Calculated properties

| formula | space group | functional | remark | result |
|---|---|---|---|---|
| TaMo5 | C2/m, No. 12 | r²SCAN | - | optical dielectric constant (real part, 633 nm) -0.60; imaginary part of the relative permittivity at 633 nm 29 |
| C2H6MnO6P2 | P-1, No. 2 | r2SCAN+rVV10 | - | B/G ratio 2.39; longitudinal wave speed c_L 6.03 km/s; transverse wave speed c_T 3.13 km/s; average sound velocity 3.50 km/s; Debye temperature (Θ_D) 494 K; minimum lattice thermal conductivity 1.5 W/(m K) |
| TlCuZrSeS2 | Cmcm | HSE06 | - | calculated band-gap energy 1.2 eV |
| Ca3Pd3TlPb2 | Amm2, No. 38 | r²SCAN | - | 400–700 nm absorption cross section per volume of a sphere in water in the small-particle limit 24 μm²/μm³; 700–1350 nm absorption cross section per volume of a sphere in water in the small-particle limit 5.3 μm²/μm³ |
| NaCuPS4 | I4/mcm, No. 140 | r²SCAN | - | mean net atomic charge of Na from Bader analysis 0.89 e; mean net atomic charge of Cu from Bader analysis 0.71 e; mean net atomic charge of P from Bader analysis 1.55 e; mean net atomic charge of S from Bader analysis -0.79 e |
| Fe2MnGa | Immm, No. 71 | r²SCAN | - | plasma frequency 5.42 eV; root-mean-square Fermi velocity 4.90 ×10⁵ m/s; electrical resistivity times electron MFP 10.8 ×10⁻¹⁶ Ω m²; lowest plasma frequency ω_p 5.38 eV; max. plasma freq. 5.48 eV; ρ_0λ along the best axis 10.0 ×10⁻¹⁶ Ω m² |
| ZrNiZn5 | P4/mmm | r²SCAN | - | CIELAB lightness 75; a* value -4; CIELAB yellow-blue coordinate b* 4; C*_ab 5 |
| C9H16BF4FeN5O3 | Cc, No. 9 | r2SCAN+rVV10 | - | mean F Bader volume 15.8 Å^3 |
| CrMn2CuN | P-4m2, No. 115 | r²SCAN | - | ρλ figure of merit along the worst transport axis 51.1 ×10⁻¹⁶ Ω m² |
| BaSrCa2Rh | P4/mmm | r²SCAN | - | density of states at the Fermi energy 0.56 per eV per atom |
| Mo2RhIr | Pmm2, No. 25 | r²SCAN | metallic, and in good metals electrons carry most of the heat | κ_e at 300 K (Wiedemann–Franz, PBEsol) 68 W/(m K); B/G ratio 1.92; longitudinal wave speed c_L 6.15 km/s; transverse wave speed c_T 3.41 km/s; average sound velocity 3.80 km/s; Debye temperature (Θ_D) 463 K; minimum lattice thermal conductivity 1.2 W/(m K) |
| BaMg2OsH8 | P42/mmc | r2SCAN shifted to the HSE06 gap | - | ordinary-ray index of refraction at a wavelength of 589 nm 2.08; index of refraction for c-polarized light (589 nm) 2.13 |
| CsGaSe2-mC64 | - | r2SCAN+rVV10 shifted to the HSE06 gap | - | n(589 nm, E ⊥ ab) 2.30; refractive index along the a axis at 589 nm 2.34; refractive index at 589 nm for light polarized along b 2.34 |
| Pt3Ag4 | C2/m | r²SCAN | - | CIELAB lightness 82; a* value 0.00; CIELAB yellow-blue coordinate b* 5; C*_ab 5 |
| Ca4YIn5 | P4/mmm, No. 123 | r²SCAN | - | shear modulus μ 23.9 GPa; elastic modulus (E) 60.2 GPa; lateral contraction ratio ν 0.26; crystal density 4.90 g cm⁻³; bulk modulus of elasticity 41.6 GPa; elastic anisotropy index Aᵁ 2.9 |
| chalcopyrite LiInTe2 | - | r2SCAN+rVV10 | - | size of the In NMR quadrupolar coupling C_Q 6.93 MHz; highest In NQR frequency 1.15 MHz; V_zz at the Te nucleus -36.9 ×10²¹ V/m²; asymmetry parameter of the electric field gradient at Te 0.66 |